Computed values

- Ni3V2S8 (Pbam): DFT (r2SCAN) effective mass of electrons along the crystallographic c axis 0.39 m0, me* along a 23 m0, electron effective mass along the b axis 34 m0
- CeAgAs2 (P4/nmm): DFT (r2SCAN) average Bader volume of Ce 20.2 Å^3, average Bader volume of Ag 18.1 Å^3, average Bader volume of As 24.2 Å^3
- O4 Pu1 Sr1 (C2/m, No. 12): r2SCAN+U average Bader volume of Sr 15.7 Å^3, average Bader volume of Pu 13.6 Å^3, average Bader volume of O 13.1 Å^3
- Cr1 La1 O6 Re1 (P-31c, No. 163): r2SCAN+U NN Re–O separation 1.92 angstrom, NN Cr–O separation 1.97 angstrom, NN La–O separation 2.45 angstrom
- Ru2 Sc8 Sn1 (Imm2, No. 44), tin-119 Mössbauer spectra: DFT (r2SCAN) chemical isomer shift of tin relative to SnO2 or CaSnO3 1.75 mm/s, tin quadrupole splitting Δ 0.31 mm/s, zz component of the Sn electric-field-gradient tensor in its principal axis system -3.55 ×10²¹ V/m², (Vxx − Vyy)/Vzz at the Sn site 0.57
- K1 Mo1 O8 P2 (P2_1/c, No. 14): r2SCAN+U effective mass of electrons along the crystallographic c axis 35 m0, electron effective mass along the b axis 44 m0
- H14 Na1 O24 P8 Sc3 (P-1, No. 2): r2SCAN+SOC valence-band spin-splitting energy 0.00 meV, spin-splitting parameter α of the valence band 0.00 eV Å, spin splitting of the conduction band 0.00 meV, conduction-band spin-splitting constant α 0.00 eV Å
- TaNb5Te12 (C2/m): r2SCAN+rVV10 electron occupation of the 5p subshell per tellurium atom 4.2, normalized first moment of the occupied Te 5p projected density of states about EF -3.17 eV